Computed values

Q: What does r2SCAN+rVV10 give for the etch step (*Si)2(*SiH)SiF + HF(g) + H2O(g) → (*Si)2SiF2 + *SiH2 + H2O(g) (HF breaking the Si-Si dimer bond, with H2O as the proton's relay; biaxially strained by +2%) on (2×1) Si(100) with one hydrogen atom chemisorbed on each atom of the surface dimers (simulation cell of 1.23 nm²) (remark: its k-points omit Γ, so the gap may be too wide)?
A: The E_HOMO − E_vac of the slab before reaction is -5.61 eV, the energy of the lowest unoccupied state of the initial slab, referenced to vacuum is -4.00 eV, the vacuum-aligned highest occupied level of the product slab, free of gaseous products is -5.61 eV and the bottom of the slab's unoccupied states relative to vacuum at the end of the step, with any evolved gas removed is -3.94 eV.